DFT results

Within DFT-HSE06, RePd2 (space group Cmcm) (on the lattice of ReNi2) is found to have a near-Fermi-level density of states (DOS, window half-width ≈ 0.2 eV) of 0.383 states/eV per atom.

Within HSE03, SrAuIn2Ge (space group I4mm) (remark: without LO-TO splitting) is found to have a top zone-centre optical mode of 208 cm⁻¹.

Within r2SCAN0, Cd2Si2PSbAs2 (space group C2) is found to have a calculated E_g (direct) of 2.134 eV.

Within DFT-PBEsol, ordered Ba0.5Sr0.5La2CdO5 (space group I422) (remark: without LO-TO splitting) is found to have a top zone-centre optical mode of 627 cm⁻¹.

Cs2H2FCl3 (space group Fmm2) (-2.4% uniaxial strain along [100]) was studied in DFT-r2SCAN, where its E_strained − E_unstrained equals 0.685 meV atom⁻¹ and its uniaxial stress σ (positive in tension) equals -0.322 GPa.

double perovskite Ba2LuSbO6 was studied in optB88-vdW, where its ΔH_f equals -3.01 eV atom⁻¹.

ordered Rb0.5K0.5TlCu2Te2 (space group C2/m) was studied in SevenNet-l3i5 (machine-learned potential) (remark: without LO-TO splitting), where its top zone-centre optical mode equals 176 cm⁻¹.

Experiment gives ZnSe (F-43m) a band gap of 2.6 eV (cubic). Within rSCAN, zinc-blende ZnSe is found to have a calculated energy gap of 1.84 eV.

Within AM05, MgAu4Sn (space group F-43m) (remark: doubtful: it includes the strain energy of another functional's geometry) is found to have a ΔH_f of -0.17 eV atom⁻¹.

Within v2-sregTM, CdSn3O4 (space group Amm2) (-1% biaxial strain in the (001) plane) is found to have a near-Fermi-level density of states (DOS, window half-width ≈ 0.2 eV) of 0.074 states/eV per atom.

ordered Mg0.2Hg0.8S0.8Se0.2 (space group R3m) was studied in DFT-PBEsol (remark: without LO-TO splitting), where its top zone-centre optical mode equals 348 cm⁻¹.

SrMn2NAs (space group Cmcm) (on the lattice of CaMn2NAs) was studied in WC, where its largest atomic spin magnetic moment equals 2.284 μB.

In the lab, unstrained TiN (Fm-3m) shows a plasma energy of 7 eV. Within DFT-r2SCAN, rock-salt titanium(III) nitride (+2.4% biaxial strain in the (111) plane) is found to have a near-Fermi-level density of states (DOS, window half-width ≈ 0.2 eV) of 0.429 states/eV per atom, a Fermi-surface average of v_F of 6.903 10⁵ m/s, an orientationally averaged unscreened plasma frequency of 7.597 eV, a bare in-plane plasma frequency ω_p,ab of 7.487 eV, a ħω_p,c of 7.813 eV and a directionally averaged resistivity–mean free path product of 6.186 10⁻¹⁶ Ω m².

Within DFT-PBEsol, ordered In0.75Ga0.25As0.75Sb0.25 (space group R3m) is found to have a G_Hill of 27.35 GPa, an isotropic Young's modulus in the Voigt–Reuss–Hill (VRH) scheme of 70.31 GPa, a C11 of 96.62 GPa, a C12 of 36.81 GPa, a C13 of 30.11 GPa and a C33 of 103.5 GPa.

Within mBEEF, Rb2AgAuSe2 (space group P-6m2) (on the lattice of Rb2AgAuTe2) is found to have a calculated energy gap of 0.00 eV.

Within sX-LDA, SrLiCu2 (space group R-3m) is found to have a calculated energy gap of 0.00 eV.